DFT results

DFT (r2SCAN) run on Sc4NSe2S (space group P2/m, monoclinic) finished: quadrupole coupling size (S) = 2.89 MHz, highest NQR line (S) = 1.65 MHz
DFT (r2SCAN) run on Sr2AtO6H (space group P1, triclinic) finished: nearest neighbours (O–H) = 0.98 Å, nearest neighbours (At–O) = 1.94 Å, nearest neighbours (Sr–O) = 2.50 Å
r2SCAN+U run on ZnMoF6 (space group C2/m) finished: effective density of valence states at 300 K = 1.2e+20 per cm³, distance to the next valence band of its spin = 0.19 eV, distance to the valence top of the other spin = 2.07 eV
DFT (r2SCAN) run on MgGaAl (space group F-43m, cubic) finished: states at the Fermi level per eV per atom of its element (Ga 4s) = 0.030, states at the Fermi level per eV per atom of its element (Ga 4p) = 0.19, states at the Fermi level per eV per atom of its element (Al 3p) = 0.12
DFT (r2SCAN) run on La2PtCu3 (space group Fmmm) finished: bulk modulus = 84 GPa
DFT (r2SCAN) run on Zr2V4Al3N3 (space group C2/c, monoclinic) finished: elastic constant (C11) = 327 GPa, elastic constant (C12) = 51.7 GPa, elastic constant (C13) = 89.3 GPa, elastic constant (C22) = 320 GPa, elastic constant (C23) = 98.7 GPa, elastic constant (C33) = 322 GPa
DFT (r2SCAN) run on Y3Co3Ni (space group Cmcm) finished: largest spin moment within a sphere = 1.57 μB, best other order less best altermagnet = -66 meV per magnetic atom
DFT (r2SCAN) run on K2AgNbO4 (space group I-4) finished: mean electron effective mass = 0.81 electron masses
DFT (r2SCAN) run on Sr6Sn2O (space group P21/c) finished: distance to the next valence band = 0.00 eV
DFT (r2SCAN) run on Ca2Rh4ZnSn3 (space group P-4m2, tetragonal) finished: bulk modulus = 106 GPa
r2SCAN+U+rVV10 run on Rb2NaMnBr6 (space group Fm-3m, cubic) finished: reflectance (450 nm) = 11 %, reflectance (550 nm) = 7 %, reflectance (633 nm) = 5 %, reflectance (650 nm) = 4 %
hybrid DFT (HSE06) run on Hg3O2Cl2 (space group P21/c, monoclinic) finished: calculated band gap = 1.34 eV